{"formula": "hexagonal Ti5Si3", "xc": "r2SCAN", "density ρ [g/cm^3]": 4.38, "decomposition energy (negative if stable) [meV per atom]": -38, "cohesive energy per atom [eV atom⁻¹]": 5.47, "DOS(EF) [per eV per atom]": 0.49, "measured": "density = 4.3 g/cm³"}